First-principles data

| compound | symmetry | case | theory | remark | result |
|---|---|---|---|---|---|
| GdAu<sub>2</sub>Si<sub>2</sub> | P4/nmm | - | PET-OMat-S (machine-learned potential) | - | heat of formation -0.6 eV atom⁻¹ |
| Ni<sub>3</sub>CuAl<sub>6</sub> | P3m1 | - | EAM (force field) | - | mean atomic volume 16 A^3/atom |
| UNi<sub>4</sub>Al | F-43m | under biaxial strain of +3% in the (001) plane | r²SCAN | doubtful: the average over energy may be far from the value at the Fermi level itself, and can even change the other way | DOS within ~0.2 eV of E<sub>F</sub> 1.241 states/eV per atom |
| Sc<sub>2</sub>Mn<sub>4</sub>SiGeC<sub>2</sub> | Amm2 | - | PET-OMat-S (machine-learned potential) | - | bulk modulus 144 GPa |